| formula | system | functional | remark | IR band intensity per simulation cell (electric field along the surface normal) [km/mol] |
|---|---|---|---|---|
| amorphous SiO2 with 4.1 OH per nm² | band of the rock of CH3 bonded to C (mixed with the rock of CH3 bonded to N; one mode per cell) at the reacting site after the step (O)2Hf(NEtMe)2* + H2O → (O)2Hf(NEtMe)(OH)* + HNEtMe (earlier: Hf(NEtMe)4 binds at O-H and loses NEtMe as HNEtMe, then the grafted group loses NEtMe as HNEtMe to another O-H), 1.5 nm² cell | r2SCAN+rVV10 | not checked against measurements; one small patch, and a learned potential made the glass; the product may have lower forms | 1.9 |